Simulation summary

With r2SCAN meta-GGA, we obtain for Mn2Ru5 (C2/c) a maximum sphere-projected spin moment of 3.30 μB and an energy of the lowest competing magnetic order relative to the lowest altermagnetic order of -86 meV per magnetic atom.
With r2SCAN meta-GGA, we obtain for Sr7Ru4O19 (C2/m) a maximum sphere-projected spin moment of 1.12 μB.
Calculations on CeMn(AsO4)2 (I-4m2) with r2SCAN+U yield a maximum sphere-projected spin moment of 4.39 μB.
Calculations on V4As3 (C2/m) with r2SCAN meta-GGA yield a maximum sphere-projected spin moment of 1.68 μB.
Calculations on Ca2CoRh2 (Immm) with r2SCAN meta-GGA yield a maximum sphere-projected spin moment of 2.14 μB.
With r2SCAN meta-GGA, we obtain for CuNiS2 (Cmc21) a maximum sphere-projected spin moment of 0.46 μB.
Calculations on MnAl2Cl8 (C2/c) with r2SCAN+U+rVV10 yield a maximum sphere-projected spin moment of 4.50 μB.
Calculations on ScCo6As4 (P-6m2) with r2SCAN meta-GGA yield a maximum sphere-projected spin moment of 1.04 μB.